Calculated properties

| compound | system | functional | remark | effective correlation energy U [eV] |
|---|---|---|---|---|
| N dopant at the O site of amorphous In-Ga-O with cation ratio In:Ga = 2:1 | host O site with Ga/In/In/Ga neighbours originally at 1.85/2.17/2.18/2.23 Å | HISS | a learned potential made the glass; not checked against measurements, and a related check on crystals missed; a single hole may be bound too weakly; one site in one model | 0.08 |
| a-InGaZnO (In:Ga:Zn = 1:2:1) with one O atom replaced by N | at an O site originally bonded to Ga at 1.84 Å, Zn at 1.88 Å, Ga at 1.88 Å | DD-PBE0 | a learned potential made the glass; not checked against measurements, and a related check on crystals missed; a single hole may be bound too weakly; one site in one model; may include the glass's own relaxation | -0.55 |